{"compound": "pristine Si0.5Ge0.5(100) with buckled dimers in a p(2×2) arrangement", "system": "surface Ge atom (bonded to 3 Si, and to Zn of the adsorbate; 0.1 Å below the adsorbate-free surface's top heavy atom) beside intact adsorbed ZnEt2, adsorbed at an areal density of 0.82/nm²", "method": "r2SCAN on r2SCAN+rVV10 geometries", "remark": "one random arrangement of the alloy; at best metastable, as a reacted form is lower", "Bader charge of Ge (ground state) [e]": -0.11, "Bader charge of Ge (with the core hole, counting its charge) [e]": -0.54}
{"compound": "clean Ge(100)-p(2×2) surface with asymmetric dimers", "system": "surface Ge atom (bonded to 3 Ge, and to C of the adsorbate; 0.5 Å below the adsorbate-free surface's top heavy atom) beside intact adsorbed MgCp2, adsorbed at an areal density of 0.78/nm²", "method": "r2SCAN on r2SCAN+rVV10 geometries", "remark": "partly dissociated, with a bond stretched by over 18%", "Bader charge of Ge (ground state) [e]": 0.26, "Bader charge of Ge (with the core hole, counting its charge) [e]": -0.03}